Ca2LaNbO6 (R3), P substituting for O (next to 2 Ca, 1 La and 1 Nb), 1 in 18 by r²SCAN -> total magnetic moment per cell 1 μB, largest atomic spin magnetic moment 0.550 μB
tetragonal Cr2Ti2NbN5 (I4mm, tetragonal), neutral chromium-site vacancy (site 2 of 2), 50 atoms per supercell by HSE06 (remark: not the ground state; doubtful) -> total magnetic moment per cell 25.55 μB
Zr2TiVS8 (P-3m1), Cl substituting for S (site 1 of 4), 1 in 24 by r2SCAN0 -> total magnetic moment per cell 4 μB
LuWO4Cl (P-1), neutral W vacancy, 28-atom cell by vdW-DF -> total magnetic moment per cell 2 μB, largest atomic spin magnetic moment 1.022 μB